First-principles data

Al2O3(0001) (α phase, hydroxylated, terminal OH: 5.1 nm⁻², bridging OH: 5.1 nm⁻²), C atom (in C9H24HfN3; bonded to 3 H and N; one of 3 alike) of the adsorbed product of the step O-H* + Hf(NEtMe)4 → O-Hf(NEtMe)3* + HNEtMe, coverage 0.73 per nm²; r²SCAN ΔSCF on r²SCAN+rVV10 geometries (remark: not checked against measurements; the product may have lower forms); core-level C 1s binding-energy shift relative to C bonded to 3 H and N in gaseous Hf(NEtMe)4, a mean over 4 such atoms: -0.43 eV; initial state contribution to the C 1s XPS shift relative to C bonded to 3 H and N in Hf(NEtMe)4 vapour, mean of 4 such atoms: 0.06 eV; ΔEFS for C 1s relative to C bonded to 3 H and N in gaseous Hf(NEtMe)4, mean of 4 such atoms: -0.49 eV
aminated (001) surface of monoclinic HfO2 with 3.8 bridging NH2 and 3.8 bridging OH groups per nm², C atom (bonded to H, O and 2 C) of intact adsorbed iPrOH, coverage 0.95 per nm²; r²SCAN ΔSCF on r²SCAN+rVV10 geometries (remark: not checked against measurements; the surface is metastable, as it has a lower form); ΔEB(C 1s) relative to C(H, O, 2 C) in gaseous iPrOH: -0.51 eV; initial-state part of the C 1s shift (relative to C bonded to H, O and 2 C in gaseous iPrOH): 0.74 eV; final-state (screening) part of the C 1s shift (relative to C bonded to H, O and 2 C in gaseous iPrOH): -1.25 eV
bare W(110) slab, C atom (bonded to H, 2 C and Ru, and to W of the surface) of intact adsorbed Ru(EtCp)2, coverage 0.88 per nm²; PBEsol ΔSCF on r²SCAN+rVV10 geometries (remark: not checked against measurements; partly dissociated, with a bond stretched by over 18%); ΔEB(C 1s) after adding the work function Φ of the adsorbate-free surface, relative to C bound to H, 2 C and Ru in gaseous (EtCp)2Ru (1.43, 1.43 and 2.18 Å from its non-H neighbors): -0.57 eV
TiO2(101) (anatase, clean surface), C atom (bonded to 3 H and Si; one of 3 alike) of intact adsorbed SiMe3(NMe2), coverage 0.86 per nm²; HSE06 ΔSCF on r²SCAN+rVV10 geometries (remark: not checked against measurements); C 1s binding energy shift vs. C bound to 3 H and Si in gas-phase DMATMS: 0.19 eV
bare Mo(110), C atom (bonded to 3 H and C) of intact adsorbed HNEtMe, coverage 0.89 per nm²; PBEsol ΔSCF on r²SCAN+rVV10 geometries (remark: not checked against measurements); core-level C 1s binding-energy shift (relative to C bonded to 3 H and C in gaseous HNEtMe, after adding the adsorbate-free surface's work function): -0.98 eV
(100)-oriented Si0.5Ge0.5 in the 2×1 dimer reconstruction with one chemisorbed Cl at every dimer atom, C atom (in CH3; bonded to 3 H, and to Si of the surface) of reacted AlMe3 (split into C2H6AlCl (with Cl from the slab, on Cl) and CH3 (on Si)), coverage 0.82 per nm²; HSE06 ΔSCF on r²SCAN+rVV10 geometries (remark: not checked against measurements; one random arrangement of the alloy; other products may be lower); C 1s core-level shift with respect to C bound to 3 H and Al in gaseous TMA: -0.25 eV
gaseous cyclopentadiene (CpH), C atom (bonded to H and 2 C; C-C 1.35 to 1.49 Å; one of 2 alike), isolated molecule; CCSD(T) with a fixed core hole on r²SCAN+rVV10 geometries; EB(C 1s) − EB(C 1s of C bonded to 4 H in gas-phase CH4): -0.72 eV
hydroxylated (0001) surface of hexagonal La2O3 with 10.0 OH groups per nm², C atom (in C2H6Al; bonded to 3 H and Al; one of 2 alike) of the adsorbed product of the step O-H* + AlMe3 → O-AlMe2* + CH4, coverage 0.83 per nm²; HSE06 ΔSCF on r²SCAN+rVV10 geometries (remark: not checked against measurements; one of several forms of this termination; the surface is metastable, as it has a lower form; the product may have lower forms; a little less sure, as it converged slowly); C 1s core-level shift with respect to C bound to 3 H and Al in gaseous TMA: -2.20 eV
amorphous SiO2 with 4.1 F atoms/nm², C atom (bonded to 3 H and N; one of 3 alike) of intact adsorbed NMe3, coverage 0.69 per nm²; r²SCAN ΔSCF on r²SCAN+rVV10 geometries (remark: not checked against measurements; one small patch, and a learned potential made the glass; the surface is metastable, as it has a lower form); core-level C 1s binding-energy shift (relative to C bonded to 3 H and N in gaseous NMe3): 1.03 eV; initial-state part of the C 1s shift (relative to C bonded to 3 H and N in gaseous NMe3): 1.67 eV; final-state (screening) part of the C 1s shift (relative to C bonded to 3 H and N in gaseous NMe3): -0.64 eV
SiO2/4H-SiC stack with (0001) and (000-1) interfaces, C atom (bonded to 1 H at 1.09 Å and 3 Si at 1.85 to 1.86 Å; bonded to the added H; 3.9 Å into the 4H-SiC from the interface at the Si face (0001) of 4H-SiC) at a Si vacancy with added 2 H (charge -1; spin moment 1 μB; 3.4 Å into the 4H-SiC from the interface at the Si face (0001) of 4H-SiC) in a stack; PBEsol ΔSCF on HSE06 geometries (remark: atoms' shifts narrowly missed their lab check; one small model of the interface; the mean of any spin-split line); EB(C 1s) − ⟨EB⟩(C 1s inside defect-free 4H-SiC): -0.56 eV
bare Ge(100) p(2×2) surface with tilted dimers, C atom (bonded to 3 H and N; one of 6 alike) of intact adsorbed SiH(NMe2)3, coverage 0.78 per nm²; PBEsol ΔSCF on r²SCAN+rVV10 geometries (remark: not checked against measurements); C 1s core-level shift (CLS) referenced to C with 3 H and one N as bonded neighbors in the free tris(dimethylamino)silane (3DMAS) molecule: 0.89 eV
bare CoSi2(111), ending in a Si-Co-Si trilayer, C atom (bonded to 3 H and N; C-N 1.49 Å; one of 8 alike) of intact adsorbed Ta(NMe2)5, coverage 0.91 per nm²; r²SCAN ΔSCF on r²SCAN+rVV10 geometries (remark: not checked against measurements; at best metastable, as a reacted form is lower); C 1s BE shift (adsorbate-free surface WF added, ref. C bonded to 3 H and N in PDMAT gas): -0.15 eV